Q: What does DFT-PBEsol give for Sr₂Zr₂Bi₃Cl₃ (Amm2)?
A: The density of states N(E) averaged over approximately EF ± 0.2 eV is 0.300 states/eV per atom.

Q: What does DFT-PBEsol give for ordered PdGe₀.₅Si₀.₅ (Pmn2₁)?
A: The density of states N(E) averaged over approximately EF ± 0.2 eV is 0.251 states/eV per atom.

Q: What does DFT-r2SCAN give for TiNiSi₄ (R-3m)?
A: The density of states N(E) averaged over approximately EF ± 0.2 eV is 0.313 states/eV per atom.

Q: What does DFT-PBE give for Au₂In₅ (I4/mmm) (under 8 GPa) (remark: doubtful)?
A: The density of states N(E) averaged over approximately EF ± 0.2 eV is 0.393 states/eV per atom.

Task: estimate the DFT-PBE result for Ta6AuAg (Pm-3).
Answer: density of states N(E) averaged over approximately EF ± 0.2 eV 1.382 states/eV per atom

Task: estimate the SCAN result for hcp Zn (P63/mmc) (at 8 GPa).
Answer: density of states N(E) averaged over approximately EF ± 0.2 eV 0.158 states/eV per atom and average electron speed at the Fermi level 15.26 10⁵ m/s

Task: estimate the DFT (LDA) result for GaAl₂ (P-3m1) (-2.4% equibiaxial strain in (0001)).
Answer: density of states N(E) averaged over approximately EF ± 0.2 eV 0.403 states/eV per atom and elastic strain energy 8.828 meV/atom

Task: estimate the MS2 result for VTiCN (R3m).
Answer: density of states N(E) averaged over approximately EF ± 0.2 eV 0.412 states/eV per atom and average electron speed at the Fermi level 4.390 10⁵ m/s